Computed values

Formula, Symmetry, System, Functional, Result
CaSe, Fm-3m, -, DFT-LDA, average volume per atom 24.4 A^3/atom
BaSrTi2O6, P4/mmm, under biaxial strain of -1.2% in the (100) plane, rigid-ion Morse (force field), average volume per atom 12.3 A^3/atom
Zr2N2O, I4/mmm, at 4.5 GPa, GGA-PBEsol, average volume per atom 17.1 A^3/atom
Zr3Nb2Al3, P63/mcm, -, PET-OMAD-S (machine-learned potential), Voigt–Reuss–Hill shear modulus 44.49 GPa; Young's modulus (Voigt–Reuss–Hill average) 117.7 GPa; elastic stiffness constant C11 177.1 GPa; elastic stiffness constant C12 94.73 GPa; elastic stiffness constant C13 72.45 GPa; elastic stiffness constant C33 165.2 GPa